Simulation summary

- Pd2PtAl [I4/mcm]: r²SCAN ρλ along the worst axis 11.2 ×10⁻¹⁶ Ω m²
- orthorhombic ordered Mg0.5Zn0.5Al [Pnma, no. 62]: r²SCAN ρλ along the worst axis 22.7 ×10⁻¹⁶ Ω m²
- monoclinic TaNi2Pt8 [C2/m, no. 12]: r²SCAN ρλ along the worst axis 17.4 ×10⁻¹⁶ Ω m², current spin polarization 9 %
- Y6PTe3S2 [C2/m]: r²SCAN+rVV10 ρλ along the worst axis 72.7 ×10⁻¹⁶ Ω m²
- hexagonal Mg14MnZn [P-6m2, no. 187]: r²SCAN ρλ along the worst axis 16.6 ×10⁻¹⁶ Ω m², current spin polarization 20 %
- tetragonal ordered Zr0.5Ti0.5Pd7 [P4/mmm, no. 123]: r²SCAN ρλ along the worst axis 14.2 ×10⁻¹⁶ Ω m²
- tetragonal Ta5CrFe4 [P4/mmm, no. 123]: r²SCAN ρλ along the worst axis 21.7 ×10⁻¹⁶ Ω m², current spin polarization 34 %
- tetragonal Pd9Ge2Bi [P4/mmm, no. 123]: r²SCAN ρλ along the worst axis 40.2 ×10⁻¹⁶ Ω m²
- LaZn2Sn2 [I4/mmm]: r²SCAN ρλ along the worst axis 149 ×10⁻¹⁶ Ω m²
- tetragonal TaNb2Zn [P4mm, no. 99]: r²SCAN ρλ along the worst axis 10.7 ×10⁻¹⁶ Ω m²
- monoclinic Y3Cu2Sn4 [C2/m, no. 12]: r²SCAN ρλ along the worst axis 43.8 ×10⁻¹⁶ Ω m²
- orthorhombic Ti5TaIr6 [Immm, no. 71]: r²SCAN ρλ along the worst axis 19.2 ×10⁻¹⁶ Ω m²